## bare TiN(100), reaction C3H9Si* + H2 → C3H10Si + H* at a full inhibitor layer of chlorotrimethylsilane (bound by SiMe3Cl → SiC3H9* + Cl*; 2.2 per nm²), 1.78 nm² cell
optB88-vdW//r2SCAN+rVV10 results
remark: r2SCAN+rVV10 missed its lab check on layers' densities and losses
saddle-point energy relative to the isolated reactants: 0.73 eV
largest on-path barrier, referenced to a local minimum along the path: 0.58 eV
E(adsorbed products) − E(separated reactants): -0.20 eV
reaction energy including product desorption, relative to the separated reactants: 0.79 eV
E$_{des}$ of the gaseous product: 0.99 eV

## bare Mo(110) surface, reaction Hf(NMe2)4 → Hf(NMe2)3* + NMe2* (Hf(NMe2)4 = tetrakis(dimethylamido)hafnium) at a full inhibitor layer of bis(dimethylamino)dimethylsilane (bound by SiMe2(NMe2)2 → SiC6H17N2* + ½ H2; 2.0 per nm²), 1.54 nm² of surface per supercell
optB88-vdW//r2SCAN+rVV10 results
remark: not checked against measurements; from a constrained structure, not a true saddle; the inhibitors move aside, over an unknown barrier
saddle-point energy relative to the isolated reactants: 3.20 eV
activation energy E$_{a}$ referenced to the adsorbed state: 4.06 eV
TS energy on the inhibited surface relative to that on the uninhibited surface, each at its best site: 5.96 eV

## amorphous HfO$_{2}$ with 6.7 OH/nm², reaction O-H* + Hf(MeCp)2Me(OMe) → O-Hf(MeCp)2(OMe)* + CH4 (Hf(MeCp)2Me(OMe) = methoxo(methyl)bis(methylcyclopentadienyl)hafnium) at a full inhibitor layer of butanethiol (bound by BuSH + OH* → C4H9S* + H2O; 3.3 per nm²), less one molecule per cell,, 1.19 nm² of surface per supercell
ωB97M-V//r2SCAN+rVV10 results
remark: not checked against measurements; one patch of a glass that a learned potential made
saddle-point energy relative to the isolated reactants: -0.48 eV
activation energy E$_{a}$ referenced to the adsorbed state: 0.60 eV
TS energy on the inhibited surface relative to that on the uninhibited surface, each at its best site: 0.01 eV
E(adsorbed products) − E(separated reactants): -2.65 eV
reaction energy including product desorption, relative to the separated reactants: -2.56 eV

## amorphous SiO$_{2}$ with 4.1 OH/nm², reaction Ru(tmm)(CO)3 → Ru(tmm)(CO)2* + CO (Ru(tmm)(CO)3 = tricarbonyl(trimethylenemethane)ruthenium) at a full inhibitor layer of trimethoxy(phenyl)silane (bound by SiPh(OMe)3 + H* → SiC8H11O2* + CH4O; 2.1 per nm²), less one molecule per cell,, 1.45 nm² of surface per supercell
ωB97M-V//r2SCAN+rVV10 results
remark: not checked against measurements; an unconfirmed saddle; one patch of a glass that a learned potential made; the reference layer relaxed to a lower form; the slab has a lower form
saddle-point energy relative to the isolated reactants: 0.85 eV
activation energy E$_{a}$ referenced to the adsorbed state: 1.68 eV
TS energy on the inhibited surface relative to that on the uninhibited surface, each at its best site: 0.01 eV